Simulation summary

vdW-DF-C09 run on Ga3Sc2Sb5 (space group Imm2, orthorhombic) finished: directional harmonic mean hole mass ⟨1/m_h*⟩⁻¹ = 0.927 m₀